Computed values

Within r²SCAN+rVV10, Ta₃SeS₅ (P31m, No. 157) is found to have a V/N of 19.9 Å³ per atom. Hg₃AsS₄Cl (P31c, No. 159) was studied in r²SCAN+rVV10, where its V/N equals 24.5 Å³ per atom.